Formula; Space group; Functional; Remark; E_f [eV atom⁻¹]
HfNbMo₃; R3m; OFR2; -; -0.1
Pb₂Zn₃Se₃Te₂; R3m; r²SCAN; -; -0.5
NaCaCdBi; F-43m; r²SCAN; -; -0.5
NbTiGe; P-62m; MACE-MPA-0 (machine-learned potential); -; -0.6
ZnHgSn₂As₄; I-4; r²SCAN; -; -0.2
V₄WRu; Cmmm; PBEsol; -; -0.2
Ni₂AuSn; I4/mmm; HSE06; doubtful: it includes the strain energy of another functional's geometry; -0.1
InAl₄P₅; I-4m2; LDA; -; -0.5